DFT results

r2SCAN+rVV10 predicts that Bi4I3Br (space group Cmc21) has a largest principal effective mass of holes of 12.8 m_0, a splitting between the top two valence bands at the VBM of 0.03 eV, a minimum CB to CB+1 separation ΔE_min around the CBM of 0.00 eV and a minimum splitting between the top two valence bands near the VBM of 0.00 eV.